Li3SbS3Te (R3m)
functional: r2SCAN
remark: without LO-TO splitting
ω_max(Γ): 419 cm^-1

CuLiNaPS4 (I-4), +1.6% (001) biaxial strain
functional: PBEsol
strain energy per atom: 1.169 meV atom⁻¹
average in-plane normal stress (+ tensile, − compressive): 0.608 GPa

ZnRhNb (I4mm)
functional: r2SCAN
heat of formation: -0.3 eV per atom

AlGa2NP2 (I-4m2), +3% [001] uniaxial strain, lateral dimensions fixed
functional: revPBE0
calculated lowest direct bandgap: 2.023 eV